Computed values

[LDA] LaZrN2 (space group R-3m), phosphorus atom occupying a nitrogen lattice site (PN), on 1 of 14 sublattice sites (remark: doubtful: it includes the strain energy of another functional's geometry): substitution energy = 2.60 eV
[SevenNet-l3i5 (machine-learned potential)] RhSn2 (space group I4/mcm), Ni substituting for Sn, 1 in 16: substitution energy = 0.65 eV
[GGA-PBEsol] Sc3SnN2 (space group P63/mmc), O substituting for N, 1 in 12: substitution energy = -2.06 eV
[PBEsol+D3(BJ)] Mg2GeO4 (space group Fd-3m), B substituting for Ge, 1 in 8: substitution energy = 2.38 eV
[r2SCAN+SOC] CaHfCu4Al2 (space group P-6m2), titanium atom occupying a hafnium lattice site (TiHf), on 1 of 4 sublattice sites: substitution energy = 0.25 eV
[BEEF-vdW] HgZnSe2 (space group P-4m2), Al substituting for Zn, 1 in 8: substitution energy = -0.04 eV
[r2SCAN+SOC] Ti3Pd (space group Pm-3n), Pt substituting for Pd, 1 in 8: substitution energy = -1.41 eV
[r²SCAN] PtIn2 (space group Fm-3m), Pb substituting for In, 1 in 16: substitution energy = 0.69 eV
[r²SCAN] Pt2Ni3CuAl6 (space group Cm), gallium atom occupying a platinum lattice site (GaPt) (next to 8 Al, 1 Cu, 4 Ni and 1 Pt), on 1 of 6 sublattice sites: substitution energy = 2.63 eV
[r2SCAN+SOC] Ti2WAl (space group Fm-3m), zirconium atom occupying a titanium lattice site (ZrTi), on 1 of 16 sublattice sites: substitution energy = 0.54 eV
[PET-OMat-S (machine-learned potential)] Ba2MgAu6Si (space group R-3m), Pd substituting for Au, 1 in 18: substitution energy = -0.18 eV
[LDA] Al6P5As (space group C222), cadmium atom occupying an aluminum lattice site (CdAl) (next to 1 As and 3 P), on 1 of 24 sublattice sites (remark: doubtful: it includes the strain energy of another functional's geometry): substitution energy = 2.13 eV